Computed values

According to r2SCAN+rVV10, adsorbed MoO2Cl2 on bare Pd(111) (non-dissociative adsorption, θ = 0.95 nm⁻²) (remark: at best metastable, as a reacted form is lower in r2SCAN+rVV10) has a shortest bond from adsorbate Mo to surface Pd of 2.52 Å, a shortest bond from adsorbate Cl to surface Pd of 2.38 Å, a shortest bond from adsorbate O to surface Pd of 2.24 Å, a largest change in Mo-Cl bond length on adsorption of 0.207 Å and a largest change in Mo-O bond length on adsorption of 0.056 Å.